DFT results

EuV2Al20 (Fd-3m) by DFT-r2SCAN => principal component of the electric field gradient at the europium site 0.00 ×10²¹ V/m², principal component of the electric field gradient at the vanadium site -2.39 ×10²¹ V/m², EFG asymmetry parameter η at the V site 0.00, absolute value of the nuclear quadrupole coupling constant of vanadium 3.01 MHz, highest pure quadrupole resonance frequency of vanadium 0.645 MHz
CoSbSe3 (Pnma) by r²SCAN+rVV10 => principal component of the electric field gradient at the cobalt site -2.18 ×10²¹ V/m², EFG asymmetry parameter η at the Co site 0.26, absolute value of the nuclear quadrupole coupling constant of cobalt 22.1 MHz, highest pure quadrupole resonance frequency of cobalt 4.71 MHz, principal component of the electric field gradient at the antimony site -19.1 ×10²¹ V/m², EFG asymmetry parameter η at the Sb site 0.22
CaAc4Se7 (Cm) by r²SCAN+rVV10 => principal component of the electric field gradient at the calcium site -0.79 ×10²¹ V/m², EFG asymmetry parameter η at the Ca site 0.59, absolute value of the nuclear quadrupole coupling constant of calcium 0.777 MHz, highest pure quadrupole resonance frequency of calcium 0.160 MHz
Sr2Fe2Si2C (C2/m) by DFT-r2SCAN => principal component of the electric field gradient at the strontium site 1.09 ×10²¹ V/m², EFG asymmetry parameter η at the Sr site 0.36, absolute value of the nuclear quadrupole coupling constant of strontium 8.04 MHz, highest pure quadrupole resonance frequency of strontium 1.33 MHz, principal component of the electric field gradient at the iron site -2.05 ×10²¹ V/m², EFG asymmetry parameter η at the Fe site 0.11
Cu4TeS3 (Pmn21) by DFT-r2SCAN => principal component of the electric field gradient at the tellurium site -24.9 ×10²¹ V/m², EFG asymmetry parameter η at the Te site 0.09
AcNpHfO6 (P-31c) by r²SCAN+U => principal component of the electric field gradient at the actinium site -1.62 ×10²¹ V/m², EFG asymmetry parameter η at the Ac site 0.00, principal component of the electric field gradient at the hafnium site 9.75 ×10²¹ V/m², EFG asymmetry parameter η at the Hf site 0.00, absolute value of the nuclear quadrupole coupling constant of hafnium 795 MHz, highest pure quadrupole resonance frequency of hafnium 170 MHz
C3H10CdCl2O2S (Pna21) by r²SCAN+rVV10 => principal component of the electric field gradient at the cadmium site 2.39 ×10²¹ V/m², EFG asymmetry parameter η at the Cd site 0.73, principal component of the electric field gradient at the sulfur site -20.9 ×10²¹ V/m², EFG asymmetry parameter η at the S site 0.48, absolute value of the nuclear quadrupole coupling constant of sulfur 35.1 MHz, highest pure quadrupole resonance frequency of sulfur 18.2 MHz
C3H4BrCdN3S (P21/c) by r²SCAN+rVV10 => principal component of the electric field gradient at the bromine site 25.1 ×10²¹ V/m², EFG asymmetry parameter η at the Br site 0.10, absolute value of the nuclear quadrupole coupling constant of bromine 187 MHz, highest pure quadrupole resonance frequency of bromine 93.9 MHz
La2PdGa4Al3 (P-4m2) by DFT-r2SCAN => principal component of the electric field gradient at the lanthanum site -3.04 ×10²¹ V/m², EFG asymmetry parameter η at the La site 0.73, absolute value of the nuclear quadrupole coupling constant of lanthanum 15.2 MHz, highest pure quadrupole resonance frequency of lanthanum 3.06 MHz, principal component of the electric field gradient at the palladium site -1.63 ×10²¹ V/m², EFG asymmetry parameter η at the Pd site 0.00
Na2CaUO4 (P2/m) by r²SCAN+U => principal component of the electric field gradient at the calcium site 2.52 ×10²¹ V/m², EFG asymmetry parameter η at the Ca site 0.41, absolute value of the nuclear quadrupole coupling constant of calcium 2.49 MHz, highest pure quadrupole resonance frequency of calcium 0.524 MHz
Pd(IO3)2 (Pbca) by r²SCAN+rVV10 => principal component of the electric field gradient at the iodine site -57.1 ×10²¹ V/m², EFG asymmetry parameter η at the I site 0.13, absolute value of the nuclear quadrupole coupling constant of iodine 950 MHz, highest pure quadrupole resonance frequency of iodine 284 MHz
PbV4Se8 (C2/m) by DFT-r2SCAN => principal component of the electric field gradient at the lead site -12.4 ×10²¹ V/m², EFG asymmetry parameter η at the Pb site 0.63
CsNbMoO6 (P3) by DFT-r2SCAN => principal component of the electric field gradient at the cesium site -7.94 ×10²¹ V/m², EFG asymmetry parameter η at the Cs site 0.00, absolute value of the nuclear quadrupole coupling constant of cesium 0.659 MHz, highest pure quadrupole resonance frequency of cesium 0.141 MHz, principal component of the electric field gradient at the niobium site 4.53 ×10²¹ V/m², EFG asymmetry parameter η at the Nb site 0.00
Rb2SnTe2S (P-1) by r²SCAN+rVV10 => principal component of the electric field gradient at the tin site -11.2 ×10²¹ V/m², EFG asymmetry parameter η at the Sn site 0.97, principal component of the electric field gradient at the sulfur site -13.5 ×10²¹ V/m², EFG asymmetry parameter η at the S site 0.40, absolute value of the nuclear quadrupole coupling constant of sulfur 22.6 MHz, highest pure quadrupole resonance frequency of sulfur 11.6 MHz
Sr3Ca2Mg4 (P-3m1) by DFT-r2SCAN => principal component of the electric field gradient at the calcium site 0.25 ×10²¹ V/m², EFG asymmetry parameter η at the Ca site 0.00, absolute value of the nuclear quadrupole coupling constant of calcium 0.247 MHz, highest pure quadrupole resonance frequency of calcium 0.053 MHz
Rb5Cd2Tl11 (Amm2) by DFT-r2SCAN => principal component of the electric field gradient at the cadmium site -7.27 ×10²¹ V/m², EFG asymmetry parameter η at the Cd site 0.15